DFT results

SiH2(NHtBu)2 adsorbed on bare MgO(100) (molecular adsorbate, areal density 0.71 nm⁻²) was studied in r2SCAN+rVV10, where its net Bader charge on the adsorbate equals -0.09 e and its vacuum level shift on adsorption equals -0.09 eV.